Compound; Space group; System; Method; Remark; Result
clean Mo(110); -; "reaction Mo(CO)6 → Mo(CO)5* + CO* at a full inhibitor layer of butanoic acid (bound by nPrCOOH → C4H7O* + O* + ½ H2; 3.9 per nm²), A = 1.54 nm², P = 10 Pa"; transition-state theory on optB88-vdW//r²SCAN+rVV10; "not checked against measurements; an unconfirmed saddle; the inhibitors move aside, over an unknown barrier; with estimated vibrations"; "log10 of the net rate per site in s⁻¹ at 150 °C, ignoring competing reactions -18.1; log10 of the net rate per site in s⁻¹ at 250 °C, ignoring competing reactions -15.4; log10 of the net rate per site in s⁻¹ at 350 °C, ignoring competing reactions -13.5"
amorphous InGaZnO_x (In/Ga/Zn molar ratio 3/1/2); -; "O atom (bonded to 1 In and 2 Ga; to 1 In and 3 Ga without the defect; 2.18 Å from the defect) at an O vacancy holding two H (charge 0; as two H on metals; the missing O was bonded to 2 In and 1 Ga; nearest metals In at 1.8 Å, Ga at 2.1 Å, In at 2.4 Å, Ga at 3.1 Å and Zn at 3.4 Å)"; r²SCAN; "not checked against measurements; a learned potential made the glass; includes a lasting rearrangement of the glass; with the core hole its sign may differ"; "O 1s binding energy shift without final-state effects, relative to the O average in the defect-free film -0.18 eV; defect-induced initial-state shift in the O 1s binding energy of the same atom 0.16 eV"
H-transfer step from adsorbed CH2NC(CH3)NC to the Co(0001) surface, CH2NC(CH3)NC* → CHNC(CH3)NC* + H*; -; -; RPBE//rev-vdW-DF2; not checked against measurements; reaction energy E_rxn, non-interacting separate adsorbates -0.25 eV
wurtzite GaN with Sc on 25% of the cation sites, with the dopants filling whole columns along c; -; stress-free, Ga36Sc12N48 cell, uniform polarization reversal through the layered hexagonal structure; r²SCAN+rVV10; "this method missed its lab check; real films switch at far lower fields"; "homogeneous-switching coercive field from the path's steepest slope, forward 29.0 MV/cm; theoretical intrinsic coercivity from the steepest slope of the polarization-reversal path, backward 29.1 MV/cm"
methylated amorphous SiO2 (a model of SiOCH), with 2.8 Si-CH3 and 1.4 OH per nm²; -; reaction O-H* + CoCp(CO)2 → O-Co(CO)2* + CpH (CoCp(CO)2 = dicarbonyl(cyclopentadienyl)cobalt), 1.45 nm² cell; rev-vdW-DF2//r²SCAN+rVV10; "r2SCAN+rVV10 missed its lab check on barriers; one patch of a glass that a learned potential made; the slab may have a lower form"; "activation barrier relative to the adsorbed state 1.75 eV; ΔE_TS (vs. separated reactants) 1.12 eV"
breaking of the Si-N bond of the SiN_x model cluster Si(NH2)(OH)2-N(SiH3)2 by the HF/H3O⁺ pair in water; -; 3 extra explicit H2O, [preassociated etchant] = 1 M, associative mechanism; PBE0-D3(BJ)/SMD//B3LYP-D4; this method missed its lab check; "Gibbs free energy of the reactant complex relative to the separated reactants at 25 °C -19.3 kJ/mol; first transition-state free energy with respect to infinitely separated reactants (silicon–fluorine bond formation and hydrogen transfer, 25 °C) -1.2 kJ/mol; ΔG(INT1, adduct) at 25 °C relative to separated reactants -38.6 kJ/mol; Gibbs free energy of the second transition state (H transfer) relative to the separated reactants at 25 °C -15.0 kJ/mol; ΔG of the second intermediate vs. separated reactants (adduct, 25 °C) -43.1 kJ/mol; TS3 free energy vs. free reactants (Si-N bond rupture, 25 °C) -28.7 kJ/mol"
am-Ga2O3; -; "O atom (bonded to 4 Ga; to 3 Ga without the defect; 3.80 Å from the defect) at an O vacancy (charge +2; the missing O was bonded to 3 Ga; nearest metals Ga at 1.9 Å, Ga at 2.0 Å, Ga at 2.1 Å, Ga at 2.7 Å and Ga at 2.9 Å)"; HSE06 on r²SCAN geometries; "such values missed their lab check; a learned potential made the glass"; ¹⁷O quadrupolar coupling constant C_Q 3.47 MHz
single Ru adatom on the Ru_0.75Ga_0.25 surface alloy on Ru(0001) (alloyed in the top layer only); -; -; r²SCAN+rVV10; "not checked against measurements; functionals disagree on its spin; the slab's magnetism may be an artefact; the added element's arrangement is assumed"; minimum activation energy for surface diffusion by hopping 0.537 eV
amorphous organosilicate dielectric (SiCOH) containing one -CH3 group per silicon atom (simulated as Si22C22O33H66); -; one HCl molecule, static geometry at the minimum-energy site of one simulation cell, centre 1.41 Å from the closest atom of the guest-free glass, closest contact H···O = 1.78 Å; r²SCAN+rVV10; the glass is a bond-switching model; "highest harmonic eigenfrequency of the guest with the glass immobilised 2500 cm⁻¹; 2nd highest harmonic normal-mode frequency of the gas species with the glass network fixed 630 cm⁻¹; harmonic wavenumber ν̃ of the 3rd highest guest mode in a rigid glass matrix 460 cm⁻¹; 4th highest harmonic frequency of the guest (host atoms fixed) 130 cm⁻¹; 5th highest harmonic frequency of the guest (host atoms fixed) 80 cm⁻¹; 6th highest harmonic frequency of the guest (host atoms fixed) 60 cm⁻¹"
appearance of Br⁺ from gaseous CrOBr3 under electron impact (co-products: CrOBr2 + 2 e⁻); -; -; r²SCAN-D4//ωB97X-D3(BJ); not checked against measurements; thermochemical reaction threshold ΔE(0 K) 14.02 eV
gas-phase ion-pair dissociation e⁻ + HfF3Cl → HfF3⁺ + Cl⁻ + e⁻; -; -; ωB97M-V//ωB97X-D3(BJ); not checked against measurements; thermochemical reaction threshold ΔE(0 K) 9.74 eV
otherwise hydrogen-terminated Si(001) 2x1 surface; -; reaction SiHCl3(g) → SiCl3* + H* (dissociative adsorption) at the two atoms of one dimer (bare Ge and bare Ge), 2.36 nm² surface cell; transition-state theory on HSE06-D3(BJ)//r²SCAN+rVV10; r2SCAN+rVV10 missed its lab check on barriers; "log10 k (s⁻¹) for barrier crossing from the adsorbed state, 800 °C 9.3; log10 k (s⁻¹) for barrier crossing from the adsorbed state, 1000 °C 9.7"
loss of H⁻ from HC3N on gas-phase electron attachment to leave neutral NCCC; -; parent molecule: cyanoacetylene; PBE0-D3(BJ)//ωB97X-D3(BJ); not checked against measurements; thermochemical reaction threshold ΔE(0 K) 5.14 eV
hexagonal Cd3Sc; P6_3/mmc, #194; structure optimized with r2SCAN; r²SCAN; -; "Sharvin conductance per unit area through the (0001) plane 0.539 ×10¹⁵ S/m²; Sharvin conductance per unit area through the (10-10) plane 0.500 ×10¹⁵ S/m²; Sharvin conductance per unit area through the (11-20) plane 0.510 ×10¹⁵ S/m²; Sharvin conductance per unit area through the (10-11) plane 0.536 ×10¹⁵ S/m²"
the gas-phase reaction TaCl4(OCH2CF3) → TaCl4 + OCH2CF3; -; -; a collision-limit estimate on PBE0-D3(BJ); not checked against measurements; "log10 of an upper bound on the high-pressure rate constant in s⁻¹ at 200 °C -20.8; log10 of an upper bound on the high-pressure rate constant in s⁻¹ at 300 °C -13.6; log10 of an upper bound on the high-pressure rate constant in s⁻¹ at 400 °C -8.6"
germanium-I; -; Y on a lattice site, net charge +1, off-centre Y in the optimised geometry; r²SCAN; "rough, as an atom is too loosely held to be harmonic; sensitive to a small gap between the defect's levels"; "Y–Ge bond-stretching force constant (closest Ge atom among the neighbours of Y and of its original site) 7.2 eV/Å²; Y–Ge bond-stretching force constant k (2nd closest Ge among the neighbours of Y and of its original site) 5.4 eV/Å²; Y–Ge stretching force constant for the 3rd to 4th nearest Ge among the neighbors of Y and of its initial site 5.1 eV/Å²"
diamond cubic silicon; Fd-3m, #227; N on a lattice site complexed with interstitial H, charge 0, C3v symmetry, local vibrational mode: the 3rd highest of 3, a bend or wag of H across its bond to Si, 2-fold degenerate; HSE06 at r²SCAN's lattice; -; harmonic mode frequency ω (64-site supercell, Brillouin zone sampled at one point) 595 cm⁻¹
tetragonal PbZr0.5Ti0.5O3(001) film (space group P4mm) between two short-circuited RuO2-terminated SrRuO3(001) electrodes; -; 17 cation planes thick, ending in PbO, ordered alloy, cubic perovskite SrRuO3 strained to fit the film, abrupt single-domain model; PBEsol on r²SCAN+rVV10 geometries; "not checked against measurements; sensitive to spin"; internal electric field along the film normal (positive along the polarization) -3.1 MV/cm
m-hafnium oxide; -; Co substituting for Hf, charge -1, spin 2, about C1 symmetry, nucleus: O with 3 Hf at 2.10 to 2.19 Å and 1 Co at 2.31 Å, 2.31 Å from the atom with the most spin; PBEsol on HSE06 geometries; -; "a_iso(¹⁷O) -8.20 MHz; ¹⁷O anisotropic HFCC A_aniso (A∥ = A_iso + 2A_aniso) -2.58 MHz; ¹⁷O nuclear quadrupole coupling e²Qq/h -1.39 MHz; integrated spin magnetization in the atom's Voronoi volume 0.056 electrons"
amorphous Ga-Zn-O with Ga:Zn = 1:1; -; "O atom (neighbours Ga at 1.79 Å (which has 3 O), Zn at 1.89 Å (4 O), Zn at 1.91 Å (5 O); 2.78 Å from the defect) at an O vacancy (charge +1; the missing O was bonded to 2 Ga and 1 Zn; nearest metals Ga at 1.7 Å, Ga at 1.9 Å, Zn at 2.6 Å, Zn at 2.8 Å and Ga at 3.3 Å)"; HSE06 on r²SCAN geometries; "not checked against measurements; a learned potential made the glass; it may ionize in a larger cell; this form is never the stable one in HSE06"; "isotropic component of the ¹⁷O hyperfine tensor -44.7 MHz; principal ¹⁷O HFCC (smallest in magnitude) -35.0 MHz; ¹⁷O HFC tensor principal value of intermediate magnitude -35.5 MHz; ¹⁷O HFC tensor principal value of greatest magnitude -63.7 MHz"
complexation reaction [GaF3(H2O)3] + F⁻ ⇌ [GaF4(H2O)2]⁻ + H2O in aqueous solution; -; -; r²SCAN-D4/SMD//B3LYP-D4 with no outer waters; "the same calculation in ωB97M-V/SMD missed its lab check; the method's mean absolute error on like measurements is 8.8 log units"; log10 of the complex formation constant at 25 °C 15.3
wurtzite gallium nitride; -; Si substituting for Ga complexed with a vacancy on the Ga sublattice, charge +1, spin 3/2, about C1 symmetry, nucleus: Ga with 4 N at 1.93 to 1.94 Å, 3.89 Å from the atom with the most spin, mean of 2 alike; PBEsol on HSE06 geometries; "a state with opposed spins is lower; the ground state is unsure; the isotropic part lacks core polarization"; "A_iso(⁶⁹Ga) -30.5 MHz; axial hyperfine coupling constant b of ⁶⁹Ga (with A∥ = a + 2b) -0.68 MHz"
clean (001) surface of C54-TiSi2; -; "reaction Hf(OiPr)4 → C12H27HfO4* + H* (by C-H scission; Hf(OiPr)4 = tetraisopropoxohafnium), 1.57 nm² supercell"; r²SCAN+rVV10; "this method missed its lab check on barriers; includes a rearrangement of the surface; the slab has a lower form"; activation barrier relative to the adsorbed state 1.10 eV
PH3 adsorbed on hydroxylated rutile SnO2(110), with 4.7 terminal OH and 4.7 bridging OH per nm²; -; coverage 0.78 per nm², intact; rev-vdW-DF2//r²SCAN+rVV10; "not checked against measurements; depends on the slab's thickness"; adsorption energy (negative if bound) -0.29 eV
the reaction CH3N(CH3)CH2CN(CH2)CH3* → CH3N(CH2)CCH2* + N(CH3)2* on Si-terminated NiSi2(111); -; -; RPBE//rev-vdW-DF2; -; activation energy from the adsorbed reactant 0.52 eV
β-silicon nitride; -; interstitial Rh, overall spin moment 0 μB when the defect charge is -1, 1 μB when it is -2; r²SCAN; "one charge is never the lowest (negative U); such energies were too low in their lab check"; "E_opt (vertical), electron photoionization to the conduction band from charge -2 1.20 eV; vertical transition energy for radiative hole capture, initial charge state -2 3.79 eV"
the reaction AlHF2* → AlF2* + H* on Al/Co-terminated CoAl(110); -; -; harmonic transition-state theory on RPBE//rev-vdW-DF2; -; "log10 of the reverse reaction rate per site in s⁻¹ at unit coverages and 300 °C 12.1; log10 γ at 300 °C, γ = reaction probability per gas-surface collision 0.0"
isolated Cd⁰–Hg⁰ atom pair; -; lowest-energy spin-unrestricted solution found; scalar-relativistic r²SCAN; -; "net number of unpaired spins at a separation of 2.6 Å 0.00; net number of unpaired spins at a separation of 2.8 Å 0.00; net number of unpaired spins at a separation of 3 Å 0.00"
isolated Rb⁰–Sn⁰ atom pair; -; lowest-energy spin-unrestricted solution found; scalar-relativistic r²SCAN; -; "expectation value of the total spin-squared operator S² at r = 1.3 Å 0.76; expectation value of the total spin-squared operator S² at r = 1.4 Å 0.76; expectation value of the total spin-squared operator S² at r = 1.5 Å 0.76; expectation value of the total spin-squared operator S² at r = 1.6 Å 0.76; expectation value of the total spin-squared operator S² at r = 1.8 Å 0.76; expectation value of the total spin-squared operator S² at r = 2 Å 0.76"
RP Ca2ZrO4; -; (001) film at 0% biaxial strain, space group Pbca, the ideal Ruddlesden-Popper cell's axes a ≤ b, single domain at 0 K and fixed strain; DFT-LDA; not checked against measurements; "out-of-plane differential permittivity averaged over fields from −1 to +1 MV/cm 15.0; out-of-plane ΔP at 1 MV/cm 1.24 μC/cm²; out-of-plane W_st at 1 MV/cm 0.62 J/cm³"
tetragonal (P42/nmc) Hf0.5Zr0.5O2 with Pb on 6.25% of the cation sites and compensating vacancies on 3.12% of the O sites; -; stress-free, one quasi-random Hf15Zr15Pb2O62 cell; GGA-PBEsol; "not checked against measurements; the tetragonal cell is distorted, and is tetragonal only on average"; average high-frequency dielectric constant ε_∞ 5.42
Al2O3/SiO2/Si(001); -; "O atom (bonded to 2 Si at 1.60 to 1.67 Å with an angle of 139°; 3.3 Å from the defect's centre; 0.8 Å into the amorphous SiO2 from the Si/SiO2 interface at the channel's lower face) at a Si dangling bond (backed by three Si) (charge -1; 0.3 Å into the Si from the Si/SiO2 interface at the channel's lower face) in a stack"; PBEsol ΔSCF on HSE06 geometries; "atoms' shifts narrowly missed their lab check; one small model of the interface"; "ΔBE of O 1s (reference: mean line inside the a-SiO2 on top of the channel, defect absent) -1.44 eV; initial-state part of the O 1s shift (relative to the mean line inside the amorphous SiO2 on the channel's upper face without the defect) -0.63 eV; final-state (screening) part of the O 1s shift (relative to the mean line inside the amorphous SiO2 on the channel's upper face without the defect) -0.81 eV"